Computed values

crystal, space group, case, theory, cell volume per atom [Å^3/atom]
LaSc3N4, "Cmmm, no. 65", -, PET-OMAD-S (machine-learned potential), 13
ScNbH2, Pmmm, -, PET-MAD-S 1.6 (machine-learned potential), 12
AgSeVO5, "Pbcm, no. 57", -1.5% biaxial strain in the (100) plane, DFT-PBEsol, 13
CdPO3, "R3, no. 146", -, DFT-PBEsol, 17